Computed values

| crystal | system | functional | remark | segregation energy from the energetically most favorable site in bulk ruthenium (negative if exothermic) [eV] |
|---|---|---|---|---|
| N diffusion along the coincidence interface of Ru(0001) with Ti-terminated TiN(111) | matched at 16:13 surface cells, rotated by 13.9°, TiN strained by 0.3% and 0.3% | RPBE | the same calculation in r2SCAN missed its lab check; an idealized interface | -2.78 |
| Sb diffusion along the (10-12)[1-210] symmetric tilt grain boundary in hcp Ru | - | r2SCAN | this method missed its lab check | -0.37 |